{"compound": "clean (110) surface of tungsten", "system": "reaction AlMe2(OiPr) → AlC4H10O* + CH3* (AlMe2(OiPr) = isopropoxodimethylaluminium) at a full inhibitor layer of aniline (bound by aniline → C6H6N* + ½ H2; 2.7 per nm²), less one molecule per cell,, supercell area of 1.48 nm²", "method": "optB88-vdW//r²SCAN+rVV10", "remark": "not checked against measurements", "transition-state energy (relative to the separated reactants) [eV]": -1.77, "activation barrier (from the adsorbed state) [eV]": 0.10, "shift of the transition-state energy by the inhibitor (inhibited less uninhibited surface, each at its best site) [eV]": 0.77, "reaction energy (from the separated reactants to the adsorbed products) [eV]": -2.04}
{"compound": "clean (100) surface of TiN", "system": "reaction [C2H5S]* + Ru(tmm)(CO)3 → [C2H5S]Ru(tmm)(CO)2* + CO (Ru(tmm)(CO)3 = tricarbonyl(trimethylenemethane)ruthenium) at a full inhibitor layer of diethyl disulfide (bound by Et2S2 → 2 C2H5S*; 2.8 per nm²), 1.78 nm² supercell, gas pressure 10 Pa", "method": "transition-state theory on rev-vdW-DF2//r²SCAN+rVV10", "remark": "not checked against measurements; a higher saddle may lie on the way; from a constrained structure, not a true saddle; its electronic state is in doubt; with estimated vibrations", "Arrhenius activation energy of the reaction from the adsorbed state (250 °C) [eV]": 2.63, "log10 of the rate constant of the reaction from the adsorbed state in s⁻¹ (250 °C)": -14.0}
{"compound": "amorphous HfO2 surface bearing 6.7 OH groups per nm²", "system": "reaction O-H* + GaCl3 → O-GaCl2* + HCl at a full inhibitor layer of (dimethylamino)trimethylsilane (bound by SiMe3(NMe2) + H* → SiC3H9* + C2H7N; 2.5 per nm²), less one molecule per cell,, supercell area of 1.19 nm²", "method": "r²SCAN+rVV10", "remark": "not checked against measurements; from a constrained structure, not a true saddle; one patch of a glass that a learned potential made; the true top may be higher", "transition-state energy (relative to the separated reactants) [eV]": -1.44, "shift of the transition-state energy by the inhibitor (inhibited less uninhibited surface, each at its best site) [eV]": -0.22}
{"compound": "amorphous Al2O3 surface bearing 7.2 OH groups per nm²", "system": "bis(acetylacetonato)dioxomolybdenum adsorbed on a full inhibitor layer of acetic acid (bound by AcOH + OH* → C2H3O2* + H2O; 5.4 per nm²), supercell area of 1.11 nm²", "method": "ωB97M-V//r²SCAN+rVV10", "remark": "not checked against measurements; crowded by its periodic images; one patch of a glass that a learned potential made; the reference layer relaxed to a lower form; the slab has a lower form", "molecular adsorption energy (negative if bound) [eV]": -1.08}
{"compound": "clean (0001) surface of ruthenium", "system": "reaction [C8H17S]* + RuO4 → [C8H17S]ORuO3* at a full inhibitor layer of 1-octanethiol (bound by OctSH → C8H17S* + ½ H2; 5.7 per nm²), 1.57 nm² supercell, gas pressure 10 Pa", "method": "transition-state theory on r²SCAN+rVV10", "remark": "not checked against measurements; from a constrained structure, not a true saddle; the adsorbed precursor is ionized, so this holds only at about one per cell; the top may be a constrained point on the way into the layer; with estimated vibrations", "log10 of the prefactor of the reaction from the adsorbed state in s⁻¹ (250 °C)": 12.1, "log10 of the rate constant of the reaction from the adsorbed state in s⁻¹ (250 °C)": 3.2}
{"compound": "clean (111) surface of copper", "system": "inhibitor layer of isopropanol (bound by iPrOH → C3H7O* + ½ H2), supercell area 1.48 nm², surface density 0.7 molecules per nm²", "method": "r²SCAN+rVV10", "mean length of the O-Cu bonds to the surface [Å]": 1.99, "mean Bader charge of a molecule's largest adsorbed fragment [e]": -0.58, "change in the cell's dipole moment from the uninhibited surface (positive if its positive end points outward) [e Å]": 0.38}
{"compound": "amorphous SiO2 with 4.1 OH per nm²", "system": "reaction O-[C3H9Si]* + Ta(NtBu)(NMe2)3 → O-Ta(NtBu)(NMe2)2* + [C3H9Si]NMe2 (Ta(NtBu)(NMe2)3 = (tert-butylimido)tris(dimethylamido)tantalum) at a full inhibitor layer of (dimethylamino)trimethylsilane (bound by SiMe3(NMe2) + H* → SiC3H9* + C2H7N; 2.8 per nm²), 1.45 nm² cell", "method": "ωB97M-V//r²SCAN+rVV10", "remark": "not checked against measurements; one patch of a glass that a learned potential made; the slab has a lower form", "reaction energy (from the separated reactants to the adsorbed products) [eV]": 0.17, "reaction energy (from the separated reactants to the separated products) [eV]": -0.26}
{"compound": "(0001) surface of wurtzite CoO bearing 5.7 bridging OH groups per square nanometre, representing cobalt native oxide", "system": "reaction O-H* + HfCl4 → O-HfCl3* + HCl at a full inhibitor layer of butylphosphonic acid (bound by BuPO3H2 → PC4H10O3* + H*; 2.8 per nm²), less one molecule per cell,, 1.40 nm² supercell, gas pressure 10 Pa", "method": "transition-state theory on r²SCAN+rVV10", "remark": "not checked against measurements; from a constrained structure, not a true saddle; with estimated vibrations", "Arrhenius activation energy of the reaction from the adsorbed state (250 °C) [eV]": 1.79, "log10 of the prefactor of the reaction from the adsorbed state in s⁻¹ (250 °C)": 13.1, "log10 of the rate constant of the reaction from the adsorbed state in s⁻¹ (250 °C)": -4.1, "log10 of the reaction probability per collision (250 °C)": 0.0}
{"compound": "amorphous-like RuO2 layer on Ru(0001) with 3.8 surface OH per nm² (modelling Ru's native oxide)", "system": "dimethylbis(methylcyclopentadienyl)hafnium adsorbed, supercell area of 1.57 nm²", "method": "transition-state theory on r²SCAN+rVV10", "remark": "not checked against measurements; one patch of a glass that a learned potential made", "Arrhenius activation energy of molecular desorption (250 °C) [eV]": 1.38, "log10 of the prefactor of molecular desorption in s⁻¹ (250 °C)": 19.6, "log10 of the rate constant of molecular desorption in s⁻¹ (150 °C)": 3.1, "log10 of the rate constant of molecular desorption in s⁻¹ (250 °C)": 6.3, "log10 of the rate constant of molecular desorption in s⁻¹ (350 °C)": 8.4, "log10 of the rate constant of molecular desorption in s⁻¹ (450 °C)": 9.9}
{"compound": "amorphous Si3N4, surface groups: 4.3 NH2/nm² + 4.3 NH/nm²", "system": "reaction N-H* + Ru(EtCp)2 → N-Ru(EtCp)* + EtCpH (Ru(EtCp)2 = bis(ethylcyclopentadienyl)ruthenium) at a full inhibitor layer of phenol (bound by phenol → C6H5O* + H*; 1.7 per nm²), less one molecule per cell,, supercell area of 1.16 nm²", "method": "r²SCAN+rVV10", "remark": "an unconfirmed saddle; one patch of a glass that a learned potential made; the slab has a lower form", "Bader charge of the reacting N atom at the transition state [e]": -1.58, "Bader charge of the reacting H atom at the transition state [e]": 0.29, "Bader charge of the reacting Ru atom at the transition state [e]": 0.79, "Bader charge of the reacting C atom at the transition state [e]": -0.14}
{"compound": "hydroxylated monoclinic ZrO2(-111), with 4.5 bridging OH per nm², carrying the product of O-H* + Mo(NtBu)2(NMe2)2 → O-Mo(NtBu)2(NMe2)* + HNMe2", "system": "reaction Mo(NtBu)2(NMe2)* + H2 → MoH(NtBu)(NHtBu)(NMe2)*, 1.33 nm² supercell, gas pressure 10 Pa", "method": "transition-state theory on r²SCAN+rVV10", "remark": "not checked against measurements; with estimated vibrations", "log10 of the prefactor of the reaction from the adsorbed state in s⁻¹ (250 °C)": 10.4, "log10 of the rate constant of the reaction from the adsorbed state in s⁻¹ (250 °C)": -5.8}
{"compound": "silicon (100)-(2×1) surface in which every dimer carries one OH group and one hydrogen atom (OH always on the same side of the row)", "system": "reaction Si-H* + Ru(tmm)(CO)3 → Si-Ru(CO)3(tmm·H)* (Ru(tmm)(CO)3 = tricarbonyl(trimethylenemethane)ruthenium), 1.18 nm² supercell, gas pressure 10 Pa", "method": "transition-state theory on ωB97M-V//r²SCAN+rVV10", "remark": "r2SCAN+rVV10 missed its lab check on sticking probabilities; from a constrained structure, not a true saddle; the product can fall back, so it assumes a further step that takes 1 s; with estimated vibrations", "log10 of the net rate per site in s⁻¹, ignoring competing reactions (150 °C)": -17.5, "log10 of the net rate per site in s⁻¹, ignoring competing reactions (250 °C)": -14.4, "log10 of the net rate per site in s⁻¹, ignoring competing reactions (350 °C)": -12.2, "log10 of the net rate per site in s⁻¹, ignoring competing reactions (450 °C)": -10.7}